Formula  Case  Functional  Remark  C Bader charge (ground state) [e]  Bader charge on core-ionised C, counting the hole's positive charge [e]  Bader electrons gained by the adsorbate upon core-hole creation (overestimates the charge transfer)
Ir(111)-(2×2) with 0.25 ML of O in fcc sites  C atom (in CH3; bonded to 3 H, and to O of the surface) of reacted SiMe3(NMe2) (split into C4H12NSi (on Ir and O) and CH3 (on O)), coverage 0.98 × 10¹⁴ cm⁻²  r2SCAN on r2SCAN+rVV10 geometries  other products may be lower  0.40  -0.64  0.81